Computed values

## AsAuSe (Cm, monoclinic)
r²SCAN+rVV10 results
5d-projected local density of states at the Fermi level per eV per gold atom: 0.065
4s-projected local density of states at the Fermi level per eV per arsenic atom: 0.015
4p-projected local density of states at the Fermi level per eV per arsenic atom: 0.23
4p-projected local density of states at the Fermi level per eV per selenium atom: 0.13

## cubic Ba₂O₆TaY
DFT (r2SCAN) results
mean atoms-in-molecules (AIM) basin volume for Ba: 23.1 Å^3
mean atoms-in-molecules (AIM) basin volume for Y: 11.8 Å^3
mean atoms-in-molecules (AIM) basin volume for Ta: 8.8 Å^3
mean atoms-in-molecules (AIM) basin volume for O: 14.1 Å^3